harmonic transition-state theory on RPBE//rev-vdW-DF2 gives the reaction CH4* → CH3* + H* on Ru/Si-terminated CsCl-type RuSi(110) precovered with 8.2 CH3 per nm² (0.97 nm² cell) (remark: the surface itself rearranges; the layer rearranges into a higher form than its reference, and a lower one may exist; the barrier may be too high, as the path starts above the reactants' lowest state) a log10(k_rev/s⁻¹) at 300 °C, per site at unit coverages of 9.3.
ωB97M-V/SMD//B3LYP-D4 predicts that Si-Ge bond oxidation in an aqueous medium with HO2⁻ as the oxidant (SiGe represented by a Si(GeH3)(OH)2-GeH3 cluster) (6 further explicit waters, etchant at 1 mol/L, multistep oxidation) (remark: this method missed its lab check; the change with temperature is unreliable; ωB97M-V's barriers for Ge and SiGe are far above those from measured etch rates) has a ΔG‡ at 80 °C (maximum rise in G from the reactants or any prior minimum) of 38.8 kJ mol⁻¹ and a common logarithm of the transition-state theory (TST) rate per bond per second in 1 molar etchant at 80 °C of 7.1.
PBEsol on r2SCAN+rVV10 geometries predicts that perovskite KTaO3 with 6 Nb for Ta in 8 formula units (one quasi-random cell, stress-free, space group Cm, pseudocubic axes a ≤ b ≤ c) (remark: not checked against measurements; one mode may be slightly unstable) has a mean Born dynamical charge of tantalum in the a direction of 8.64 e, an average Z*bb(Ta) of 8.64 e, a mean Born effective charge Z*cc of Ta of 8.36 e, a mean Born dynamical charge of oxygen in the a direction of -3.16 e, an average Z*bb(O) of -3.16 e and a mean Born effective charge Z*cc of O of -3.09 e.
HSE gives a pair made of arsenic at the silicon position and chlorine at the carbon position (AsSi–ClC) in 4H-silicon carbide (4H polytype, charge +1, spin 1/2, on the hexagonal site of C and the hexagonal site of Si, about Cs symmetry, nucleus: Si with 4 C at 1.88 to 1.90 Å, 2.65 Å from the atom with the most spin, mean of 2 alike) a Voronoi spin population of the atom of 0.052 electrons, a s-projected spin magnetization within the atom's PAW sphere of 0.003 electrons, a p-projected spin magnetization within the atom's PAW sphere of 0.002 electrons and a d-orbital spin population in the atom's PAW sphere of 0.013 electrons.
G0W0@ωB97X-D3(BJ)//ωB97X-D3(BJ) predicts that gaseous Pt(PF3) (name: (trifluorophosphine)platinum) (remark: not checked against measurements) has a binding energy of occupied level 1 counted down from the HOMO, degenerate levels counted once of 8.9 eV, a binding energy of occupied level 2 counted down from the HOMO, degenerate levels counted once of 9.0 eV, a binding energy of occupied level 3 counted down from the HOMO, degenerate levels counted once of 10.4 eV, a binding energy of occupied level 4 counted down from the HOMO, degenerate levels counted once of 14.5 eV, a binding energy of occupied level 5 counted down from the HOMO, degenerate levels counted once of 15.7 eV and a binding energy of occupied level 6 counted down from the HOMO, degenerate levels counted once of 16.2 eV.
r2SCAN+rVV10 predicts that a (100)-oriented anatase TiO2/SiO2 superlattice (2 and 1 cation planes in turn, stress-free, space group P1, the ideal anatase cell's axes) (remark: not checked against measurements) has an average Ti polar off-centering along a of 0.009 angstrom, a mean polar displacement Δ_Ti along b of 0.018 angstrom, an average polar displacement of Ti along c of 0.005 angstrom and a polarization estimated from nominal ionic charges of 14.9 μC/cm2.
PBE0-D3(BJ)//ωB97X-D3(BJ) predicts that the reactant complex of the gas-phase protolysis Rh(EtCp)(CO)2 + HCOOH → Rh(HCOO)(CO)2 + EtCpH (singlet; EtCpH: 1-ethylcyclopentadiene) (remark: not checked against measurements) has a H − H(separated reactants) at 298 K of -31.0 kJ mol⁻¹.
RPBE//rev-vdW-DF2 predicts that the reaction Ti(cyclo[CCHCHCHCHCH])* → Ti* + cyclo[CCHCHCHCHCH]* on Si/Ti-terminated C54-TiSi2(131) (axes a < b < c) (remark: this method puts whole depositions too far uphill) has an energy of reaction with all species adsorbed separately of 0.83 eV.
RPBE//rev-vdW-DF2 gives the elementary step CH2CH* → C2H2* + H* at the Al/Ru-terminated (110) surface of RuAl (remark: not checked against measurements) an energy of reaction with all species adsorbed separately of -0.62 eV.
transition-state theory on r2SCAN+rVV10 predicts that the Co adatom on pseudomorphic 2 ML Pd/Mo(110) (remark: not checked against measurements; probably depends on the cell's size; the added element's arrangement is assumed; the prefactor is assumed, and may be tenfold off) has a single-path rate of place exchange between adatom and surface atom at 25 °C of 13 s⁻¹, a single-path rate of place exchange between adatom and surface atom at 100 °C of 2600 s⁻¹, a single-path rate of place exchange between adatom and surface atom at 250 °C of 1.1e+06 s⁻¹ and a single-path rate of place exchange between adatom and surface atom at 400 °C of 3.2e+07 s⁻¹.
RPBE ΔSCF on r2SCAN+rVV10 geometries gives a C atom (in C6H18N3Sn; bonded to 3 H and N; one of 6 alike) of the adsorbed product of the step Sn(NMe2)4 → Sn(NMe2)3* + NMe2* on clean TiN(100) slab (coverage 0.86 per nm²) (remark: its lab check passed, but had no case like this; the product may have lower forms; the hole is probably overscreened in this small cell) a C 1s core-level binding energy relative to EF (calibrated against one experimental peak) of 286.24 eV.
LDA predicts that zinc blende ZnS doped with 50% Mg on the cation sites (stress-free, one quasi-random Zn24Mg24S48 cell) (remark: not checked against measurements) has a unit-cell dimension a of 5.445 angstrom.
GGA-PBEsol predicts that zirconium atoms randomly occupying rhodium lattice sites in Rh (rhodium) (Fm-3m) (5.8 per 100 lattice sites) has a r.m.s. atomic displacement √⟨u²⟩ relative to the lattice sites of 0.05 angstrom and a largest principal lattice strain in any cell vs. the perfect crystal at the same volume (±2 points) of 0.1 %.
r²SCAN predicts that Pd (palladium) (Fm-3m) (in tension along [100], other stresses relaxed) (remark: a lower, probably false magnetic state was set aside; past the first instability in r2SCAN) has a min. phonon freq. (7.5% tensile strain, small-supercell q-points, excl. Γ acoustic modes, imaginary if < 0) of 2.20 THz, a min. phonon freq. (10% tensile strain, small-supercell q-points, excl. Γ acoustic modes, imaginary if < 0) of 1.96 THz, a min. phonon freq. (12.5% tensile strain, small-supercell q-points, excl. Γ acoustic modes, imaginary if < 0) of 1.66 THz, a min. phonon freq. (20% tensile strain, small-supercell q-points, excl. Γ acoustic modes, imaginary if < 0) of -0.93 THz and a min. phonon freq. (30% tensile strain, small-supercell q-points, excl. Γ acoustic modes, imaginary if < 0) of -3.11 THz.
HSE06 ΔSCF gives a Hf atom (bonded to 6 O at 1.97 to 2.40 Å; 3.1 Å from the defect's centre; 1.3 Å into the orthorhombic Hf0.5Zr0.5O2 from the interface) at an O vacancy with added N (charge +5; 1.4 Å into the amorphous SiO2 from the interface) in a stack of o-Hf0.5Zr0.5O2(100) on a-SiO2 (remark: atoms' shifts narrowly missed their lab check; one small model of the interface; the alloy is an ordered stand-in; includes a wider rearrangement of the stack; atoms move off their sites; the frozen core made Hf's shifts 21% too large in test molecules) a ΔEB(Hf 4f) relative to the mean defect-free o-Hf0.5Zr0.5O2 line of 1.42 eV.
r2SCAN molecular dynamics gives the recoil ejection of AsH from the surface of GaAs(110) with every top-layer Ga capped by one OH group and every top-layer As capped by one H (kick along the outward normal to the group AsH as a whole, which has 3 As-Ga bonds to the surface and whose As lies 2.08 Å below the highest atom, 1.35 nm² cell at 0 K, one trajectory after a recoil of 8.669 eV) an upward displacement of the AsH after 120.49 fs of 3.51 angstrom, an upward displacement of the AsH after 151.02 fs of 4.01 angstrom and an upward displacement of the AsH after 182.52 fs of 4.52 angstrom.
r²SCAN predicts that a Ga atom (bonded to 4 O; 3.51 Å from the defect) at interstitial H (charge -1; as H on metal; nearest metals Zn at 1.6 Å, Zn at 1.7 Å, Ga at 3.3 Å, Zn at 3.4 Å and Zn at 3.5 Å) in amorphous Ga-Zn oxide (Ga:Zn = 1:5) (remark: not checked against measurements; a learned potential made the glass; usually not the lowest form at this charge; includes a lasting rearrangement of the glass; without the cell's charged background, about 0.2 eV higher per unit of positive charge; with the core hole its sign may differ) has an initial-state Ga 1s core-level binding energy shift relative to the Ga average in the defect-free film of 0.16 eV and an initial-state contribution to the Ga 1s binding energy shift, referenced to the same atom with no defect present of 0.06 eV.
r2SCAN with a full core hole gives an O atom (of a hydroxyl; neighbours Ga at 1.84 Å (which has 4 O), Ga at 1.92 Å (5 O); H at 0.993 Å; 0.99 Å from the defect) at interstitial H (charge +1; as a hydroxyl; nearest metals Ga at 2.3 Å, Ga at 2.4 Å, Ga at 2.6 Å, Ga at 3.3 Å and Ga at 3.3 Å) in amorphous GaZnO_x (Ga/Zn = 2/1) (1 eV broadening, energy scale calibrated to ZnO's measured peak) (remark: such values missed their lab check; a learned potential made the glass) an O K-edge XANES onset energy at σ = 0.25 Mb of 534.18 eV, an O K-edge XAS intensity-weighted average energy (IWAE, 528–548 eV) of 539.99 eV, an oxygen K-edge absorption peak energy (1st of 2 peaks) of 536.4 eV and an O K-edge photoabsorption peak location (no. 2 of 2) of 540.3 eV.
HSE06 on r2SCAN geometries gives F-43m AlP with [Si_Al] = 1.5×10²¹ cm⁻³ (6.25% of Al sites) (periodic array of neutral dopants, at the undoped r2SCAN lattice, no spin-orbit coupling) (remark: not checked against measurements) a rigid-band Fermi level above the CBM of the pristine host at the same electron density of 0.534 eV and an electronic density of states at EF from the undoped band structure, rigidly filled with the same number of conduction electrons of 5.2e+21 per eV per cm³.
r2SCAN with semicore states gives an In atom (bonded to 5 O at 2.06 to 2.27 Å) in amorphous InGaO_x (In/Ga = 2/1) (defect-free, quenched sample 5) (remark: such values missed their lab check, which had only other elements; a learned potential made the glass) a ¹¹⁵In quadrupole coupling C_Q (eQV_zz/h) of 121 MHz.
HSE predicts that a pair made of calcium at the aluminum position and an oxygen-site vacancy (CaAl–VO) in alpha-alumina (R-3c) (in its lowest form at each charge) (remark: not checked against measurements) has an algebraically smallest eigenvalue of Pij, the elastic dipole tensor, in the -1 charge state with EF at the valence-band edge (positive if the crystal expands) of 5.7 eV, a middle principal elastic dipole moment at charge -1, Fermi level at VBM (sign convention: positive expands the crystal) of 20.6 eV and a highest principal component of the elastic dipole tensor, P_max (charge state -1, Fermi level at the valence band maximum, positive for expansion of the host) of 21.4 eV.
RPBE//r2SCAN+rVV10 gives the reaction Al* + F* + HCl(g) → AlCl* + HF(g) at a top Al atom (originally bonded to 6 F) on 6-coordinate surface site on α-AlF3(01-12) (1.92 nm² cell) (remark: not checked against measurements) a ΔE_uptake of the ligand of 0.42 eV.
RPBE//r2SCAN+rVV10 gives the reaction Cr(Me2amd)* + 2 F* → Cr vacancy + CrF2(Me2amd)(g) (Me2amd = N,N'-dimethylacetamidinate) at a top Cr atom (originally bonded to 5 F) on CrF3(01-12) slab at its fivefold-coordinated site (1.27 nm² cell) (remark: not checked against measurements; includes a rearrangement of the surface) a ΔE_des of the etch product of 3.38 eV.
r2SCAN+rVV10 gives the (001) surface of P (Cmce) (black-phosphorus-type structure, axes a < c < b, 17.9 Å slab, relaxed in the 1×1 cell, cut between atomic planes 0.76 Å apart, for the outermost P atom) an out-of-plane displacement Δz from the bulk site (positive outward) of -0.30 angstrom, a magnitude of the lateral shift from the unrelaxed bulk position of 0.20 angstrom, a Bader charge of 0.05 e and a shortest P-P interatomic distance of 2.136 angstrom.
HSE predicts that La on Hf's site next to Si on Hf's site in HfO2 (Pca21) (charge 0, spin 1/2, about C1 symmetry, nucleus: Hf with 7 O at 2.05 to 2.23 Å, 2.23 Å from the atom with the most spin) (remark: a lower, rearranged state exists; the electron may be partly the host's own; the isotropic part lacks core polarization) has an A_iso(¹⁷⁷Hf) of -17.6 MHz and a ¹⁷⁷Hf anisotropic hyperfine parameter b (A∥ = a + 2b) of -0.61 MHz.
r2SCAN + harmonic transition-state theory predicts that Si dangling bond (Ge, O, Si back bonds) near the interface in HfO2/SiO2/Si0.5Ge0.5(001) strained to match Si (0.7 Å into the Si0.5Ge0.5 from interface 1, the upper (001) face of Si0.5Ge0.5 against SiO2, total charge 0, reaction: Si-H → H in one of that atom's back bonds) (remark: one path at one site in one model; only H's modes are counted, with one too many at the saddle; no tunnelling; the same calculation in HSE06 missed its lab check) has a kf,H/kf,D at 125 °C of 1.3 and a kf,H/kf,D at 400 °C of 1.1.
ωB97M-V/SMD//B3LYP-D4 gives the aqueous cleavage of the Ge-Ge bond of Ge(OH)-Ge at a corner of a ten-atom cage cut from germanium and capped with H, as on a (111) face (a cluster model of germanium) by water (3 further explicit waters, in pure water, associative path) (remark: this method missed its lab check; in ωB97M-V/SMD it lies below a neighboring minimum, so is no barrier from that side) a G_rel of the 1st TS (Ge–O formation with 2-fold H transfer, 25 °C, separated reactants as reference) of 132.8 kJ mol⁻¹, a Gibbs free energy of TS3 (H transfer) relative to the separated reactants at 25 °C of 132.4 kJ mol⁻¹ and a ΔG‡ of TS4 (H transfer) measured from the separated reactants at 25 °C of 133.1 kJ mol⁻¹.
harmonic transition-state theory on RPBE//rev-vdW-DF2 predicts that AlFI2* dissociation to AlI2* + F* on the (110) face of Al-terminated D0₂₃ (ZrAl3-type) ZrAl3 has a log10 of the forward rate constant in s⁻¹ at 200 °C of 8.9, a log10 of the forward rate constant in s⁻¹ at 300 °C of 9.7, a log10 of the forward rate constant in s⁻¹ at 400 °C of 10.2, a log10(k_rev/s⁻¹) at 300 °C, per site at unit coverages of 10.6 and a reactive sticking coefficient at 300 °C (log10) of 0.0.
LDA predicts that a bilayer of WSSe (Se-W-S from the bottom) on WSSe (S-W-Se from the bottom) in AbA AbA stacking (at +2% biaxial strain, sites lettered from the bottom, anions in capitals) (remark: not checked against measurements) has a stacking energy relative to AbA BcB of 66.57 meV per unit cell and a distance from the top atomic plane of the lower layer to the bottom atomic plane of the upper layer of 3.823 angstrom.
r2SCAN+rVV10 gives the etch step SF6(g) → F and SF5, at the surface (SF6 breaking its S-F bond) on bare zinc-blende ZnS(110) (1.22 nm² cell) (remark: not checked against measurements) an adsorption energy E_ads prior to reaction, with negative values for exothermic adsorption of -0.32 eV and a ΔE_rxn (separated reactants → product, most favourable site found) of 0.74 eV.
LAK on r2SCAN geometries predicts that an In atom (bonded to 5 O at 2.02 to 2.22 Å) in amorphous In-Ga-Zn oxide (In:Ga:Zn = 4:1:1) (defect-free, quenched sample 5) (remark: such values missed their lab check, which had only other elements; a learned potential made the glass) has a ¹¹⁵In quadrupole coupling C_Q (eQV_zz/h) of 151 MHz.
r2SCAN+rVV10 predicts that a top Ti atom (originally bonded to 5 O) carrying 2 dmae (the surface has 2 H on its O atoms; dmae = 2-dimethylaminoethoxide) on bare rutile TiO2(110) (1.15 nm² cell) (remark: a state may be metastable; crowded by its periodic images; sensitive to the slab's thickness) has a Ti Bader charge of 2.34 e, a summed ligand Bader charge of -1.01 e, an outward shift of the Ti atom of 1.12 angstrom, a shortest Ti-surface bond distance, d_min of 1.96 angstrom and a remaining back-bond count of the Ti atom to the surface of 4.